thermal ALD of RuSi on Ru/Si-terminated CsCl-type RuSi(110) from RuCp2, then SiH3N(CH3)2 (doses: 10 Pa for 2 s then 100 Pa for 10 s, with 5 s purges) was studied in a mean-field microkinetic model on optB88-vdW//rev-vdW-DF2 (worse than guessing on published processes) (remark: this model missed its lab check; growth from the precursor alone may be false; the model has no sink for the precursor's carbon, so any that stays limits growth; no growth of RuSi, with solid C favoured; that may be false, as this functional puts deposition too far uphill), where its net Ru growth per cycle (100 °C) equals 0.00 atoms/nm², its net Si growth per cycle (100 °C) equals 0.00 atoms/nm², its net Ru growth per cycle (200 °C) equals 0.00 atoms/nm², its net Si growth per cycle (200 °C) equals 0.00 atoms/nm², its net Ru growth per cycle (400 °C) equals 0.00 atoms/nm² and its net Si growth per cycle (400 °C) equals 0.00 atoms/nm².

the reaction MoH2(EtCp)2* + O* → MoH2(EtCp)* + cyclo[C(CH2CH3)(O)CHCHCHCH]* on Mo(110) was studied in r2SCAN+rVV10//rev-vdW-DF2 (remark: the same calculation in rev-vdW-DF2 missed its lab check; the saddle is only one stage's, and another may be higher; the barrier may be too low, as DFT didn't follow the whole path; DFT didn't follow the whole path), where its activation barrier from the separately adsorbed reactants equals 2.04 eV.

ZrO2 with the monoclinic P21/c structure, Sc acceptors on 6.25% of the cation sublattice, O-site vacancies (1.56%) providing charge compensation (film constrained in plane to the (001) net of the polar phase, biaxially strained by +1%, own lowest-energy orientation, alloy modeled by one Zr30Sc2O63 SQS) was studied in r2SCAN+rVV10, where its monoclinic angle equals 99.0 degrees, its volume per cation site equals 35.17 Å³ and its mean in-plane stress (positive if tensile) equals 3.0 GPa.

Within harmonic transition-state theory on r2SCAN+rVV10//rev-vdW-DF2, the reaction Ru(acac)2(CO)2* → Ru(acac)2(CO)* + CO* on Ru(0001) precovered with 5.7 NH per nm² (1.59 nm² cell, acac: acetylacetonate) (remark: the same calculation in rev-vdW-DF2 missed its lab check on clean surfaces' barriers; any barrier to entering the layer is left out; may be too fast, as any rise to the separated fragments isn't counted) is found to have a log10 of the reaction probability per collision from the gas (300 °C, if the layer doesn't block it) of 0.0.

An O atom (bonded to 3 In; 2.22 Å from the defect) at interstitial H (charge +1; as a hydroxyl; nearest metals In at 2.6 Å, In at 2.8 Å, In at 2.9 Å, In at 3.2 Å and In at 3.3 Å) in In2O3 with an amorphous structure was studied in r²SCAN (remark: such values missed their lab check; a learned potential made the glass), where its quadrupole coupling C_Q of ¹⁷O equals 4.04 MHz and its field-gradient asymmetry η equals 0.32.

Within RPBE on rescaled r2SCAN geometries, an unsupported 1.17-nm-thick nanosheet with (010) faces, made of orthorhombic NiSi (space group Pnma, No. 62) (7-atomic-layer slab, ordered N adsorption on the top side at a coverage of 3.5 × 10¹⁴ atoms/cm²) is found to have a density of states at the Fermi level (per atom of the conductor) of 0.291 states/(eV atom).

An interstitial Ru atom (Ru(i)) in monoclinic HfO2 (space group P21/c, No. 14) (net magnetization 0 μB (q = 0), 1 μB (q = -1), metastable geometry for q = 0) was studied in r²SCAN (remark: a lower electronic state was found; one charge is never the lowest (negative U); the host also self-traps holes; such barriers missed their lab check, and real ones can be far lower), where its classical capture barrier from the configuration-coordinate curves (hole capture at charge -1) equals 1.72 eV.

P on Ge's site at the 30° Shockley partial in Ge (space group Fd-3m) (Burgers vector 1/6⟨112⟩, line along ⟨110⟩, glide plane (111), core structure: glide set, with its core atoms paired along the line, one defect per 16.1 Å of line) was studied in HSE06 on r2SCAN geometries (remark: not checked against measurements; an electronic state is unsure), where its most stable charge state (at the core, Fermi level at mid-gap) equals 1 e and its most stable charge state (in the bulk, Fermi level at mid-gap) equals 1 e.

the gas-phase reaction TaCl2(NMe2)3 → TaCl2(NMe2)2 + NMe2 was studied in a collision-limit estimate on r2SCAN-D4//PBE0-D3(BJ) (remark: not checked against measurements), where its log10 of an upper bound on the high-pressure rate constant in s⁻¹ (200 °C) equals -9.9, its log10 of an upper bound on the high-pressure rate constant in s⁻¹ (300 °C) equals -4.8 and its log10 of an upper bound on the high-pressure rate constant in s⁻¹ (400 °C) equals -1.2.

An O atom (bonded to 1 In and 2 Ga at 1.84 to 2.25 Å) in a-InGaZnO (In:Ga:Zn = 1:4:1) (quenched structure 2, no defects) was studied in r²SCAN (remark: such values missed their lab check; a learned potential made the glass), where its quadrupole coupling C_Q of ¹⁷O equals -5.32 MHz and its field-gradient asymmetry η equals 0.72.

the gas-phase dissociative ionization e⁻ + ZrCl3(dmp) → ZrCl2(dmp)⁺ + Cl + 2 e⁻ (dmp: 3-dimethylaminopropyl) was studied in ωB97M-V//ωB97X-D3(BJ) (remark: not checked against measurements), where its thermochemical threshold energy at 0 K equals 10.56 eV.

Within r2SCAN+rVV10, the etch step F2(g) → 2 F (together on 1 Se) (F2 breaking its F-F bond) on monolayer WSe2 (A = 1.51 nm² per surface cell) (remark: not checked against measurements) is found to have a reaction energy (from the separated reactants to the product) of -2.04 eV.

Within DD-RSH-CAM, Be at a substitutional site (Be(Si)) in diamond cubic Si (remark: may be too deep) is found to have a transition level above valence band (0/-1) of 0.31 eV, a transition level below conduction band (0/-1) of 0.78 eV, a transition level above valence band (-1/-2) of 0.57 eV and a transition level below conduction band (-1/-2) of 0.52 eV. When Si (Fd-3m) is measured, the defect level above the valence band is 0.42 eV (for Be, acceptor).

Within r2SCAN on r2SCAN+rVV10 geometries, a surface Ru atom (bonded to 6 Al and 4 Ru, and to N of the adsorbate; 0.3 Å above the adsorbate-free surface's top heavy atom; one of 2 alike) beside intact adsorbed Ta(NMe2)5 on clean (110)-oriented RuAl surface (1.00 nm⁻² coverage) (remark: at best metastable, as a reacted form is lower) is found to have a Bader charge of Ru (ground state) of -1.37 e and a Bader charge of Ru (with the core hole, counting its charge) of -1.26 e.

Within a collision-limit estimate on PBE0-D3(BJ), the gas-phase reaction [AlCl2(NH2)]2 → 2 AlCl2(NH2) (remark: not checked against measurements) is found to have a log10 of an upper bound on the high-pressure rate constant in s⁻¹ (200 °C) of -11.0, a log10 of an upper bound on the high-pressure rate constant in s⁻¹ (300 °C) of -5.4 and a log10 of an upper bound on the high-pressure rate constant in s⁻¹ (400 °C) of -1.5.

Within rev-vdW-DF2, the reaction HCl* → Cl* + H* on W(110) (remark: not checked against measurements) is found to have a reaction energy (each species adsorbed separately) of -2.37 eV.

Within r2SCAN+rVV10, Hf(NO3)4 adsorbed on a-SiO2 with a surface OH coverage of 4.1 per nm² (slab cell with a surface area of 1.45 nm²) (remark: one patch of a glass that a learned potential made; the slab has a lower form) is found to have a change in the cell's dipole moment on adsorption (positive if its positive end points outward) of -0.41 e Å, a zero-point correction to the adsorption energy of 0.08 eV and a harmonic entropy of adsorption (250 °C, 1 bar) of -246 J/(mol K).

the gas-phase dissociative ionization e⁻ + VO(OH)2 → VO(OH)⁺ + OH + 2 e⁻ was studied in r2SCAN-D4//ωB97X-D3(BJ) (remark: not checked against measurements; an electronic state is unsure), where its thermochemical threshold energy at 0 K equals 12.85 eV.

AlH2F_ads → AlH2_ads + F_ads on aluminum-terminated Al3Ta(110) was studied in optB88-vdW//rev-vdW-DF2 (remark: this method puts whole depositions too far uphill), where its reaction energy (each species adsorbed separately) equals 0.66 eV.

the reaction CCHC* → CHC* + C* on Ir(211) was studied in harmonic transition-state theory on optB88-vdW//rev-vdW-DF2 (remark: the same calculation in rev-vdW-DF2 missed its lab check on barriers), where its log10 of the forward rate constant in s⁻¹ (200 °C) equals 1.2, its log10 of the forward rate constant in s⁻¹ (300 °C) equals 3.3, its log10 of the forward rate constant in s⁻¹ (400 °C) equals 4.8 and its log10 of the backward rate constant in s⁻¹ (300 °C, per site at unit coverages) equals -0.6.

A Zn atom (neighbours O at 1.90, 1.90 and 1.92 Å; nearest metal Zn at 2.91 Å; 2.17 Å from the defect) at an O vacancy (charge +2; the missing O was bonded to 2 In and 2 Zn; nearest metals In at 1.8 Å, Zn at 2.2 Å, Zn at 2.5 Å, In at 2.9 Å and Zn at 3.2 Å) in amorphous In-Zn oxide (In:Zn = 1:5) was studied in r²SCAN (remark: such values missed their lab check; a learned potential made the glass), where its quadrupole coupling C_Q of ⁶⁷Zn equals 53.1 MHz and its field-gradient asymmetry η equals 0.26.

The metal with the most spin at an O vacancy (charge +1) in a-InGaZnO (In:Ga:Zn = 3:2:1) was studied in LAK on r2SCAN geometries (remark: not checked against measurements; a learned potential made the glass; the isotropic part lacks core polarization; such forms are almost never the stable ones; some sites may ionize in a larger cell), where its isotropic ⁶⁹Ga hyperfine coupling (mean over 9 sites where that is Ga) equals 1749 MHz, its isotropic ⁶⁹Ga hyperfine coupling (lowest of 9 sites where that is Ga) equals 744 MHz, its isotropic ⁶⁹Ga hyperfine coupling (highest of 9 sites where that is Ga) equals 3286 MHz and its scatter (1σ) of the isotropic ⁶⁹Ga hyperfine coupling (over 9 sites where that is Ga) equals 826 MHz.

Within one-shot HSE06 on r2SCAN+rVV10 orbitals and geometries, a free-standing (-111) film of 5 cation layers cut from monoclinic (P21/c) ZrO2 (with 4 H2O taken up on each face per 44 Å² cell) (remark: not checked against measurements; some molecules are loosely bound and turn easily; sensitive to the arrangement of H) is found to have a change in ionisation energy from the bare film (from the bulk band edge, mean of both faces) of -1.60 eV.

the aqueous oxidation of the Si-As bond of Si(OH)3-AsH2 (a cluster model of arsenic-doped silicon) by H2O2 (3 further explicit waters, etchant at 1 mol/L, multistep oxidation) was studied in LC-ωPBE-D3(BJ)/SMD//B3LYP-D4 (remark: this method missed its lab check; the change with temperature is unreliable), where its log10 of the Eyring rate per bond in s⁻¹ (80 °C, 1 mol/L of etchant) equals -5.1.